DFT results

orthorhombic ordered BaIn₀.₅Al₀.₅ (space group Amm2, orthorhombic) / r2SCAN / avg. Bader charge (Ba) 1.09 e / avg. Bader charge (In) -1.30 e / avg. Bader charge (Al) -0.88 e
TiCuZnSn (space group Pmmm) / r2SCAN / avg. Bader charge (Ti) 1.22 e / avg. Bader charge (Cu) -0.47 e / avg. Bader charge (Zn) -0.25 e / avg. Bader charge (Sn) -0.50 e
C2H6N8O3 (space group P-1) / r²SCAN+rVV10 / avg. Bader charge (C) 1.66 e / avg. Bader charge (H) 0.49 e / avg. Bader charge (O) -0.52 e / avg. Bader charge (N) -0.59 e
trigonal EuLaNaH₆ (space group P3, trigonal) / r2SCAN / avg. Bader charge (Na) 0.84 e / avg. Bader charge (La) 1.84 e / avg. Bader charge (Eu) 1.46 e / avg. Bader charge (H) -0.69 e
tetragonal Pt₁₂RuMn₃ (space group P4/mmm, tetragonal) / r2SCAN / avg. Bader charge (Mn) 1.12 e / avg. Bader charge (Ru) 0.62 e / avg. Bader charge (Pt) -0.33 e
orthorhombic Au₃Mg₅Sr (space group Cmcm, orthorhombic) / r2SCAN / avg. Bader charge (Sr) 1.46 e / avg. Bader charge (Mg) 1.46 e / avg. Bader charge (Au) -2.91 e
rhombohedral SnAs₂Se₄ (space group R3̄m, rhombohedral) / r²SCAN+rVV10 / avg. Bader charge (Sn) 0.93 e / avg. Bader charge (As) 0.60 e / avg. Bader charge (Se) -0.53 e
tetragonal Pd₆NiV (space group P4/mmm, tetragonal) / r2SCAN / avg. Bader charge (V) 1.31 e / avg. Bader charge (Ni) 0.41 e / avg. Bader charge (Pd) -0.29 e
rhombohedral IrRh₂La₆N (space group R3, rhombohedral) / r2SCAN / avg. Bader charge (La) 1.24 e / avg. Bader charge (Rh) -1.85 e / avg. Bader charge (Ir) -1.91 e / avg. Bader charge (N) -1.82 e
rhombohedral ReNa₂Cl₆ (space group R3̄, rhombohedral) / r²SCAN+rVV10 / avg. Bader charge (Na) 0.88 e / avg. Bader charge (Re) 1.83 e / avg. Bader charge (Cl) -0.60 e
orthorhombic Rh₄MnV₃ (space group Pmc2₁, orthorhombic) / r2SCAN / avg. Bader charge (V) 1.12 e / avg. Bader charge (Mn) 0.65 e / avg. Bader charge (Rh) -1.00 e
CsHoSiS4 (space group P212121) / r²SCAN+rVV10 / avg. Bader charge (Cs) 0.84 e / avg. Bader charge (Ho) 2.00 e / avg. Bader charge (Si) 2.71 e / avg. Bader charge (S) -1.39 e
Mn7(HPO4)4(PO4)2 (space group P-1) / r²SCAN+U / avg. Bader charge (Mn) 1.61 e / avg. Bader charge (H) 0.66 e / avg. Bader charge (P) 3.88 e / avg. Bader charge (O) -1.55 e
monoclinic PdZnY₂O₆ (space group P2₁/c, monoclinic) / r2SCAN / avg. Bader charge (Y) 2.25 e / avg. Bader charge (Zn) 1.38 e / avg. Bader charge (Pd) 1.42 e / avg. Bader charge (O) -1.22 e
monoclinic C₇H₁₂N₄O₅ (space group P2₁, monoclinic) / r²SCAN+rVV10 / avg. Bader charge (C) 0.69 e / avg. Bader charge (H) 0.24 e / avg. Bader charge (O) -1.19 e / avg. Bader charge (N) -0.44 e
monoclinic CrBaF₅ (space group C2/c, monoclinic) / r²SCAN+U / avg. Bader charge (Ba) 1.75 e / avg. Bader charge (Cr) 2.08 e / avg. Bader charge (F) -0.77 e
orthorhombic FeYBaO₄ (space group Pnma, orthorhombic) / r²SCAN+U / avg. Bader charge (Ba) 1.56 e / avg. Bader charge (Y) 2.19 e / avg. Bader charge (Fe) 1.82 e / avg. Bader charge (O) -1.39 e
γ-sodium fluoroberyllate / r2SCAN / avg. Bader charge (Na) 0.91 e / avg. Bader charge (Be) 1.78 e / avg. Bader charge (F) -0.90 e
tetragonal Al₃Cu₄Mg (space group P4/mmm, tetragonal) / r2SCAN / avg. Bader charge (Mg) 1.60 e / avg. Bader charge (Cu) -1.40 e / avg. Bader charge (Al) 1.33 e
orthorhombic NiMnSc (space group Imma, orthorhombic) / r2SCAN / avg. Bader charge (Sc) 1.42 e / avg. Bader charge (Mn) -0.30 e / avg. Bader charge (Ni) -1.12 e
Sr2IrNbO6 (space group C2/m) / r2SCAN / avg. Bader charge (Sr) 1.64 e / avg. Bader charge (Ir) 1.54 e / avg. Bader charge (Nb) 2.76 e / avg. Bader charge (O) -1.26 e
orthorhombic Al₄PdNiSr₂ (space group Amm2, orthorhombic) / r2SCAN / avg. Bader charge (Sr) 1.32 e / avg. Bader charge (Ni) -2.85 e / avg. Bader charge (Pd) -2.92 e / avg. Bader charge (Al) 0.78 e
monoclinic AuPt₂Sr₂ (space group C2/c, monoclinic) / r2SCAN / avg. Bader charge (Sr) 1.38 e / avg. Bader charge (Pt) -1.01 e / avg. Bader charge (Au) -0.75 e
monoclinic C₉H₇NO₄Zn (space group C2/c, monoclinic) / r²SCAN+rVV10 / avg. Bader charge (N) -1.33 e / avg. Bader charge (H) 0.06 e / avg. Bader charge (Zn) 1.39 e / avg. Bader charge (C) 0.50 e / avg. Bader charge (O) -1.26 e
PbZrO4 (space group I41md) / r2SCAN / avg. Bader charge (Pb) 2.21 e / avg. Bader charge (Zr) 2.73 e / avg. Bader charge (O) -1.24 e
monoclinic CsMo₂O₁₁P₂ (space group P2₁/c, monoclinic) / r²SCAN+U / avg. Bader charge (Cs) 0.94 e / avg. Bader charge (Mo) 2.80 e / avg. Bader charge (P) 3.91 e / avg. Bader charge (O) -1.30 e
Mn(SO4)F (space group C2/c) / r²SCAN+U / avg. Bader charge (Mn) 2.03 e / avg. Bader charge (S) 4.11 e / avg. Bader charge (O) -1.36 e / avg. Bader charge (F) -0.70 e
cubic W₅Nb₃ (space group Im3̄m, cubic) / r2SCAN / avg. Bader charge (Nb) 0.74 e / avg. Bader charge (W) -0.44 e
tetragonal ZnCs₃F₅ (space group I4/mcm, tetragonal) / r2SCAN / avg. Bader charge (Cs) 0.91 e / avg. Bader charge (Zn) 1.42 e / avg. Bader charge (F) -0.83 e
tetragonal Sn₂Ni₉Mo (space group P4/mmm, tetragonal) / r2SCAN / avg. Bader charge (Mo) 0.77 e / avg. Bader charge (Ni) -0.20 e / avg. Bader charge (Sn) 0.53 e
monoclinic AlSeCl (space group C2/m, monoclinic) / r²SCAN+rVV10 / avg. Bader charge (Al) 2.31 e / avg. Bader charge (Se) -1.48 e / avg. Bader charge (Cl) -0.83 e
Ba2Sb2S5 (space group Ima2) / r²SCAN+rVV10 / avg. Bader charge (Ba) 1.52 e / avg. Bader charge (Sb) 1.18 e / avg. Bader charge (S) -1.08 e